First-principles data

compound  symmetry  system  functional  remark  density of states within about 0.2 eV of the Fermi level [states/eV per atom]
hexagonal CuSnBi  #186  P = 4 GPa  HSE06  doubtful: it relaxed to a cell whose proportions differ from the given one's by over 8%  0.339